Compound & Space group & Functional & Result \\
\hline
LiPuI4 & P2/m & r2SCAN+rVV10 & NN Li–I separation 3.02 Å; NN Pu–I separation 3.05 Å \\
Ca₄AuZn & #123 & DFT-r2SCAN & NN Ca–Au separation 3.11 Å; NN Ca–Zn separation 3.15 Å \\
Rb3BaMg2Cl9 & P-3m1 & r2SCAN+rVV10 & NN Mg–Cl separation 2.44 Å; NN Ba–Cl separation 2.97 Å; NN Rb–Cl separation 3.37 Å \\
BiSc₂NpO₈ & #65 & DFT-r2SCAN & NN Np–O separation 2.04 Å; NN Sc–O separation 2.09 Å; NN Bi–O separation 2.16 Å \\